First-principles data

| formula | system | method | result |
|---|---|---|---|
| subsurface interstitial C under the Pd(111) surface | 1.7 C atoms/nm², most stable site up to 2.15 Å deep | rev-vdW-DF2 | smallest of the three carbon vibration frequencies in the rigid-lattice approximation 485 cm⁻¹; vibrational wavenumber of C in the frozen host (intermediate mode of three) 488 cm⁻¹; C vibrational frequency (highest of three modes, frozen lattice) 506 cm⁻¹ |
| transition-state structure for C diffusing into NiSi₂(111) (Si termination) | between the most favorable on-surface site and the most favorable site in the first 2.58 Å below the surface, 2.0 C atoms/nm² | rev-vdW-DF2 | C vibrational frequency (lower of two transverse modes, frozen lattice) 434 cm⁻¹; larger of the two carbon normal-mode frequencies transverse to the reaction path with the host immobilized 689 cm⁻¹ |